First-principles data

Compound & Symmetry & Case & Functional & Remark & Result \\
\hline
Hf3C2N & C2/m, #12 & (010) plane strained biaxially by +2.25%, remaining dimensions unchanged & r²SCAN & - & density of electronic states g(E) within roughly 0.4 eV on either side of the Fermi level 0.183 states/eV per atom; strain energy per atom 23.91 meV per atom; average in-plane normal stress (+ tensile, − compressive) 13.56 GPa \\
R8 silicon & - & (0001) biaxial strain, ε = +0.5% & PBEsol & - & strain component in the direction normal to (0001) -0.295 % \\
SnGe2Te3 & Immm, #71 & - & vdW-DF-cx & - & formation enthalpy -0.20 eV/atom \\
Mg5HgSTe2Se3 & Cm, #8 & (100) biaxial strain, ε = -2.4% & PET-MAD-S 1.6 (machine-learned potential) & - & volume per atom 27.9 Å3/atom \\
C9Si7 & Pm, #6 & - & PET-MAD-S 1.6 (machine-learned potential) & - & volume per atom 10.1 Å3/atom \\
AlCu & P-6m2, #187 & (0001) biaxial strain, ε = +0.8% & SevenNet-l3i5 (machine-learned potential) & without LO-TO splitting & maximum zone-center phonon frequency (no LO-TO splitting) 299 cm^-1 \\
Si2GeSn & P3m1, #156 & (0001) biaxial strain, ε = -1.5% & GFN1-xTB (tight binding) & - & strain energy per atom 4.898 meV per atom; average in-plane normal stress (+ tensile, − compressive) -2.066 GPa \\
Lu4Se3S & Pm-3m, #221 & - & PBE & - & length of lattice vector a 5.578 Å; mass density 9.269 g/cm^3; average nearest-neighbor distance ⟨dNN⟩ 2.789 Å \\